With r2SCAN+rVV10 shifted to the HSE06 gap, we obtain for AgHgCl₄ (P2₁/c) a computed blueshift of the absorption onset from the bandgap of 0.21 eV, a direct optical absorption onset E_onset at 10 μm⁻¹ of 1.56 eV, a linear absorption coefficient (direct transitions, 589 nm) of 2.2 per μm and an ideal solar conversion efficiency of a 0.5 micron thick PV cell without phonon-assisted absorption of 25.5 %.